We ran r²SCAN+D3(BJ) on Cd$_{2}$FeO$_{3}$Cl (No. 129) and found that its ρ is 6.278 g/cm3, its mean distance to the closest neighbouring atom is 2.155 Å, its a-axis length is 3.820 Å, its unit-cell edge length c is 13.20 Å and its mean radius of the first coordination shell around the cadmium site is 2.367 Å.